Calculations on YNbO4 (P-4m2) with PBEsol yield a formation energy per atom of -3.06 eV/atom.
With PBEsol, we obtain for orthorhombic MnNi5Ga6 (#71) (remark: not the ground state) a net magnetization of 0.15 μ_B/atom.